DFT results

| compound | symmetry | method | remark | m_e* [m_e] |
|---|---|---|---|---|
| orthorhombic ordered K₀.₅Na₀.₅CuS | Imm2, no. 44 | DFT (PBEsol) | doubtful: the gap is so narrow that the bands may be inverted | 0.10 |